First-principles data

crystal & space group & method & mean interatomic distance between lead and its 3 nearest neighbouring atoms [Å] \\
\hline
GePb$_{3}$C$_{3}$Sn & Cm & PBEsol & 2.330 \\
GePb2SiC3Sn & P1 & PBEsol & 2.357 \\